Simulation summary

## Hf2ZrVN2 (space group Pm)
DFT-PBEsol results
volume: 14.0 Å3/atom

## wurtzite-derived ZnSiN2, +1% isotropic strain within the (001) plane
HSE06+BSE results
real part of the complex refractive index at 589 nm with excitonic effects: 2.303
observed: ZnSiN2 (Pna21): refractive index = 2.205 (film, at 676.4 nm, along c, TE max guided mode, assumed to be n_z)

## HfAgZn (space group P-6m2)
MS0 results
formation enthalpy: -0.18 eV/atom

## MoLuO4Cl (space group P-1), -1% isotropic strain within the (001) plane
DFT-PBEsol results
volume: 16.4 Å3/atom

## Al2InTi3 (space group P4/mmm)
DFT-HSE06 results
remark: doubtful: it includes the strain energy of another functional's geometry
formation enthalpy: -0.38 eV/atom

## AuScS2 (space group R-3m)
DFT-r2SCAN results
calculated bandgap energy: 1.41 eV

## Hg4S2SeTe (space group I-4)
DFT (LDA) results
softest optical mode frequency at q = 0 (negative if unstable): 20.80 cm^-1

## Al2Ni3In (space group R-3m)
PET-OMat-S (machine-learned potential) results
G_VRH: 41.22 GPa
isotropic Young's modulus in the Voigt–Reuss–Hill (VRH) scheme: 111.5 GPa
single-crystal elastic constant C11: 202.0 GPa
single-crystal elastic constant C12: 90.95 GPa
single-crystal elastic constant C13: 98.37 GPa
single-crystal elastic constant C33: 158.3 GPa

## Ta2Ba2O7 (space group Imma)
DFT-r2SCAN results
unit-cell edge length a: 7.647 angstrom
lattice parameter b: 10.70 angstrom
unit-cell parameter c: 7.972 angstrom
calculated density: 7.624 g/cm^3
⟨d_NN⟩: 2.081 angstrom
minimum distance from Ta to its nearest neighbors: 1.933 angstrom

## Au5La (space group P4/mmm)
PET-OMAD-S (machine-learned potential) results
bulk modulus: 116 GPa

## YSbO4 (space group I41/a)
r²SCAN+D3(BJ) results
softest optical mode frequency at q = 0 (negative if unstable): 91.50 cm^-1
direction-averaged optical dielectric constant: 4.082
directionally averaged long-wavelength refractive index: 2.021
refractive index difference n_e − n_o: -0.036

## Au4Ti (space group I4/m)
AM05 results
remark: without LO-TO splitting
top zone-centre optical mode: 207 cm^-1

## ZrSrN2 (space group R-3m), +2.4% isotropic strain within the (0001) plane
DFT-HSE06 results
calculated bandgap energy: 1.26 eV

## InNaSTe (space group Cc)
PET-MAD-S 1.6+D3(BJ) (machine-learned potential) results
volume: 30.8 Å3/atom

## anti-K2NiF4-type Ca4Sb2O, with the lattice vectors of Ca4Bi2O
DFT (LDA) results
calculated minimum direct band gap: 1.177 eV

## Bi2MgTe4 (space group R-3m)
DFT (LDA) results
calculated bandgap energy: 0.39 eV